BeY3PS4 (P-43m), -3% biaxial strain in the (001) plane by PET-MAD-S 1.6 (machine-learned potential) → cell volume per atom 22.2 Å3/atom
GaInNSb (P3m1) by SevenNet-0 (machine-learned potential) (remark: doubtful: it relaxed to a cell whose proportions differ from the given one's by over 8%) → enthalpy of formation 0.13 eV per atom
MgSiSb2 (R-3m) by PBEsol → cell volume per atom 23.5 Å3/atom
CuFeZr2O6 (R3) by PBE → computed band gap Eg 0.21 eV
RuGd2Tm (Pnma) by PBE+U → cell volume per atom 27.0 Å3/atom
In2GaAlO6 (R3) by HSE06@PBE → computed band gap Eg 3.76 eV
1T-TaSe2 (P-3m1) by PBE+D3(BJ) → mean density of states in a window of roughly ±0.2 eV centred on EF 0.482 states/eV per atom, average vF 5.717 10⁵ m/s, shear modulus (VRH average) 36.53 GPa, VRH-averaged elastic modulus E 87.72 GPa, relative energy vs. the 2H polytype 10.74 meV per atom, Hill-averaged Poisson ratio 0.201
anhydrite (calcium sulfate) (Cmcm), -2.4% biaxial strain parallel to (001), zero out-of-plane strain by AM05 → computed band gap Eg 6.41 eV